DFT results

Q: What does ωB97M-V//r2SCAN+rVV10 give for the reaction O-H* + AlMe3 → O-AlMe2* + CH4 (first ligand exchange) on silanol-terminated SiO₂(101) in the α-cristobalite structure, αOH = 4.9 OH/nm² (single silanols only) (1.63 nm² cell) (remark: r2SCAN+rVV10 missed its lab check on barriers)?
A: The ΔE‡ (from the adsorbed state) is 0.62 eV, the relative energy of the transition state (zero = separated reactants) is -0.44 eV and the reverse barrier from the adsorbed products is 2.16 eV.

Task: estimate the rev-vdW-DF2//r2SCAN+rVV10 result for the reaction Si-H* + Si2H6 → Si-SiH3* + SiH4 on Si(100)-(2×1) with two H per dimer, one on each dimer atom (1.18 nm² cell) (remark: r2SCAN+rVV10 missed its lab check on barriers).
Answer: barrier height measured from the adsorbed state 2.13 eV and ΔETS (vs. separated reactants) 1.78 eV